We ran PBEsol on Ti at the [1-100](11-24) STGB in hcp Ru (tilt axis [1-100], boundary plane (11-24)) (A = 0.65 nm² per solute) (remark: only its sign in r2SCAN was checked against measurements) and found that its Rice-Wang change in work of separation per solute atom, solute at its most stable site on either fracture surface (negative if embrittling) is -0.61 eV.

We ran r²SCAN on tetragonal Zr2Si (space group I4/mcm) (remark: not checked against measurements) and found that its squared Drude plasma frequency (ħω_p)² along a is 7.81 eV² and its square of the intraband plasma energy along the c axis is 22.1 eV².

When F at the Cu/TiN coincidence phase boundary with (111) planes facing each other and N-terminated TiN (on the most strongly compressed Cu site, 0.66 nm²/solute, 4:3 matched surface cells, rotated 30°, TiN strained by -2.4%/-2.4%) is calculated with r²SCAN (remark: not checked against measurements; an idealized interface, with no sites tried inside the TiN), the segregation energy ΔE_seg from a bulk Cu substitutional site (negative if bound) is -0.49 eV.

We ran transition-state theory on HSE06-D3(BJ)//r2SCAN+rVV10 on the reaction Hf(NMe2)4 → Hf(NMe2)3* + NMe2* (Hf(NMe2)4 = tetrakis(dimethylamido)hafnium) on amorphous TiO2 with 4.1 OH/nm² (A = 1.46 nm², P = 10 Pa) (remark: r2SCAN+rVV10 missed its lab check on sticking probabilities; one patch of a glass that a learned potential made; with estimated vibrations) and found that its lg(k/s⁻¹) for the reaction starting from the adsorbed state, 250 °C is 5.6.

We ran r2SCAN+rVV10 on the band of the wag of NH2 bonded to Ga (mixed with the rock of NH2 bonded to Ga; the highest in wavenumber of 3 such; 6 modes per cell) on (0001) surface of GaN with three quarters of the outermost gallium atoms bonded to NH2 and the remainder to NH3 (A_cell = 1.0 nm²) (remark: the slab has an unscreened polarization field) and found that its harmonic freq. (intensity-weighted avg.) is 766 1/cm and its harmonic frequency with H replaced by D is 588 1/cm.

We ran r2SCAN+rVV10 on Cs single atom + V_S(top) + V_S(bottom), same column, in free-standing 1H-WS2 monolayer (transition state for permeation through the layer) and found that its distortion energy of the sheet is 7.47 eV.

We ran HSE06-D3(BJ)//r2SCAN+rVV10 on a neutral Ge atom on Ga's site in clean (11-20)-oriented GaN surface (lateral cell area of 1.14 nm²) (remark: r2SCAN+rVV10 missed its lab check; the reference has a trapped carrier, so it depends on that one's depth) and found that its segregation energy from the fifth atomic layer to the top atomic layer (negative if favourable) is -1.46 eV, its segregation energy from the fifth atomic layer to the second atomic layer (negative if favourable) is -0.68 eV, its segregation energy from the fifth to the third atomic layer (negative if favorable) is -0.44 eV and its segregation energy from the fifth atomic layer to the fourth atomic layer (negative if favourable) is -0.17 eV.

When gaseous Zn(tBu)2 (name: bis(tert-butyl)zinc) is calculated with ωB97M-V//ωB97X-D3(BJ) (remark: the ion is at best metastable), the Zn 4s character of the excess-electron orbital in the relaxed anion is 32 %, the C 2p character of the excess-electron orbital in the relaxed anion is 15 %, the C 2s character of the excess-electron orbital in the relaxed anion is 6 %, the added-electron orbital character not attributable to occupied free-atom shells (geometry-optimized anion) is 42 % and the root-mean-square (RMS) radius of the orbital occupied by the extra electron in the geometry-optimized anion is 2.6 Å.

When polar orthorhombic (Pca21) ZrO2 with Y on 6.25% of the cation sites and Ta on 6.25% of the cation sites ((001) film at -2% biaxial strain, one quasi-random Zr28Y2Ta2O64 cell, uniform polarization reversal with the polar and spacer layers swapping roles) is calculated with r²SCAN (remark: not checked against measurements), the polarization reversal barrier is 39.1 meV per formula unit, the relative energy of the reversed state (initial state = 0, dopants not redistributed) is -2.0 meV per formula unit and the half of the polarisation reversal 2P_s along the c-axis is 58.3 μC/cm².

When the gas-phase reaction SnH3(NEt2) → SnH3(NHEt) + C2H4 is calculated with CCSD(T)//PBE0-D3(BJ) (remark: not checked against measurements), the reaction enthalpy at 298 K is 71.6 kJ/mol.

We ran LAK on r2SCAN geometries on a Zn atom (bonded to 5 O at 1.98 to 2.25 Å) in amorphous phase of InGaZnO4 (3 K/ps quench) (sample 7, generated by quenching, no defect introduced) (remark: such values missed their lab check; a learned potential made the glass) and found that its ⁶⁷Zn quadrupolar coupling constant C_Q is 14.5 MHz.

We ran HSE06 (relaxed in HSE06) on F occupying the oxygen site in amorphous 1:3:6 In-Ga-Zn oxide (O site coordinated by one Ga (1.85 Å), two Zn (1.96, 2.05 Å) and one In (2.63 Å) in the pristine host) (remark: a learned potential made the glass; not checked against measurements; one site in one model) and found that its transition level (1+/1-) below Ec is -0.39 eV.

When gaseous GaFI2 (name: fluorodiiodogallium) is calculated with r2SCAN-D4//ωB97X-D3(BJ) (remark: not checked against measurements; probably a little low, as the bonds to iodine come out too short), the vertical electron affinity (VEA) is 0.87 eV and the anion vertical detachment energy is 3.08 eV.

When Hf_Ga at the 180° (21-30) domain wall in wurtzite GaN (kinked IDB*, kink spacing 2½ cells, migrating by kink motion, charge state +1, one defect per 87 Å² of wall) is calculated with PBEsol on r2SCAN+rVV10 geometries (remark: not checked against measurements), the energy barrier for moving the defect-free domain wall over the same wall area is 1.095 eV.

We ran PBEsol on P at the Σ3 (110) twist grain boundary in bcc Mo (one solute atom per 0.84 nm²) (remark: only its sign in r2SCAN was checked against measurements) and found that its Rice-Wang embrittlement energy per solute atom, signed negative for embrittlers and positive for cohesion enhancers, solute not redistributed after cleavage is -1.44 eV.

We ran ωB97M-V//ωB97X-D3(BJ) on gaseous CoOBr (name: bromooxocobalt) (remark: not checked against measurements; the double hybrid and the other functionals disagree; spin-contaminated) and found that its vertical ionization energy is 10.50 eV.